Calculated properties

* non-crystalline InGaZnO₄ formed by cooling at 270 kelvin per picosecond, In atom (bonded to 5 O; 3.70 Å from the defect) at an O vacancy holding two H (charge 0; as two H on metals; the missing O was bonded to 3 Zn; nearest metals Zn at 1.6 Å, Zn at 2.1 Å, Zn at 2.3 Å, Zn at 3.1 Å and In at 3.7 Å): LAK on r²SCAN geometries (remark: such values missed their lab check, which had only other elements; a learned potential made the glass) quadrupole coupling C_Q of ¹¹⁵In -151 MHz